Task: estimate the hybrid DFT (HSE06) result for Hf substituting for Sc in ScAlO3 perovskite (space group Pnma) (25% Hf) (remark: doubtful).
Answer: net spin magnetization integrated over the cell 0.000 Bohr magnetons and maximum site-projected spin moment 0.001 Bohr magnetons